With vdW-DF2, we obtain for the Nb4WGe3(100) surface (space group I4/mcm) (10.0-Å-thick slab) a vacuum work function of 4.6 eV.